We ran r²SCAN+rVV10 on Cr2TiO8 (C2/m, No. 12) and found that its net magnetization is 0.00 μB/atom.

We ran r²SCAN+rVV10 on Cs2CaCdCl6 (Fm-3m) and found that its ΔHf is -2.28 eV/atom.

When Bi2Nb3S6 (P63/mcm, No. 193) is calculated with r2SCAN, the net magnetization is 0.00 μB/atom.

When CsCo4O8 (P63/mmc) is calculated with r2SCAN, the volumetric mass density is 4.28 g/cm³, the energy above the convex hull of competing phases is 11 meV atom⁻¹, the cohesive energy (E_coh) is 4.56 eV/atom and the Fermi-level density of states is 0.32 per eV per atom.

When Ir2Ga (Pnma) is calculated with r2SCAN, the average volume per atom is 14.1 Å³ per atom.

We ran r²SCAN+rVV10 on Hf4ZnPb2 (Cmmm, No. 65) and found that its average volume per atom is 22.9 Å³ per atom.

When MgInGaTe4 (I-4, No. 82) is calculated with r²SCAN+rVV10, the volumetric mass density is 5.12 g/cm³, the energy above the convex hull of competing phases is -1 meV atom⁻¹ and the cohesive energy (E_coh) is 3.09 eV/atom.

When Ni6AuGe2 (0001) (P-3m1, No. 164) (slab: large) is calculated with learned potential, on a structure that it relaxed and DFT didn't, the machine-learning force field (MLFF) adsorption energy ΔE_ads of H at a geometry relaxed only with the MLFF is -0.89 eV, the machine-learning force field (MLFF) adsorption energy ΔE_ads of Cl at a geometry relaxed only with the MLFF is -1.58 eV and the hydrogen adsorption energy minus chlorine adsorption energy from a machine-learning force field (MLFF), on an MLFF-optimised structure not optimised by DFT is 0.69 eV.